Calculated properties

| crystal | functional | remark | work of separation [J/m²] |
|---|---|---|---|
| ScGe(010) [Cmcm]/GdScO$_{3}$(100) [Pnma] junction, lattice match 3 | r2SCAN+rVV10 | this method failed a lab check: work of separation | 1.53 |